First-principles data

With r2SCAN+rVV10 with HSE06 band edges, we obtain for monolayer TiS3 on Sb(0001) (remark: this method failed a lab check: a barrier's change between two contacts, against spectra) an n-SBH of 0.264 eV and a p-SBH of 0.851 eV. With r2SCAN+rVV10 with HSE06 band edges, we obtain for the 1L-InSe/Tl(0001) interface (remark: this method failed a lab check: a barrier's change between two contacts, against spectra) an n-SBH of 0.0568 eV and a p-SBH of 2.36 eV. Calculations on the NiB(010)/Ca$_3$SnO(100) interface, coincidence cell 3 with r2SCAN+rVV10 with HSE06 band edges (remark: this method failed a lab check: a barrier's change between two metals on one substrate) yield an n-SBH of 0.773 eV and a p-SBH of -0.532 eV. With r2SCAN+rVV10 with HSE06 band edges, we obtain for the hexagonal La(0001)/Bi$_2$O$_2$S(110) interface (remark: this method failed a lab check: a barrier's change between two metals on one substrate) an n-SBH of -0.920 eV and a p-SBH of 2.26 eV. With r2SCAN+rVV10 with HSE06 band edges, we obtain for the PtSe$_2$(0001)/Ba$_2$Bi$_2$O$_5$(011) interface (remark: this method failed a lab check: a barrier's change between two metals on one substrate) an n-SBH of 2.22 eV and a p-SBH of 0.507 eV. With r2SCAN with HSE06 band edges, we obtain for GaSb(001) contacted by Ti$_5$Si$_3$ (remark: this method failed a lab check: a barrier's change between two contacts on one III–V crystal; this method failed a lab check: a barrier's change between two nitrides or other such compounds on Si or Ge) an n-SBH of 0.447 eV and a p-SBH of 0.0908 eV. With r2SCAN+rVV10 with HSE06 band edges, we obtain for monolayer MoTe2 on Tl(0001) (remark: this method failed a lab check: a barrier's change between two contacts, against spectra) an n-SBH of 0.404 eV and a p-SBH of 0.972 eV. With r2SCAN with hybrid band edges, we obtain for a Hf$_{0.6}$Si$_{0.4}$O$_2$/GaN gate stack (remark: a learned potential made the glass; this method failed a lab check: barrier for electrons) an electron tunneling barrier of 2.91 eV. With r2SCAN+rVV10 with HSE06 band edges, we obtain for orthorhombic perovskite-type SrSnO$_3$(001) covered by In(101) an n-SBH of 0.359 eV. With r2SCAN+rVV10 with HSE06 band edges, we obtain for the Mg(10-10)/ScAlCO(01-12) interface (remark: this method failed a lab check: a barrier's change between two metals on one substrate) an n-SBH of 0.297 eV and a p-SBH of 0.872 eV. With r2SCAN with HSE06 band edges, we obtain for GaP(001) contacted by Dy (remark: this method failed a lab check: a barrier's change between two contacts on one III–V crystal; this method failed a lab check: a barrier's change between two nitrides or other such compounds on Si or Ge; 4f levels left out) an n-SBH of 1.04 eV and a p-SBH of 1.19 eV. With r2SCAN+rVV10 with HSE06 band edges, we obtain for scheelite-type CaMoO$_4$(001) covered by Ni(001) an n-SBH of 0.719 eV.